* B_C defect near the polar-face SiO2/4H-SiC interface, 1.3 Å deep in 4H-SiC, interface 1, Si-face (0001) 4H-SiC/SiO2: r²SCAN (remark: one site in one model; shallow levels aren't counted) stable charge with the Fermi level at the VBM of 4H-SiC 0.00 e, stable charge with the Fermi level at the CBM of 4H-SiC -1 e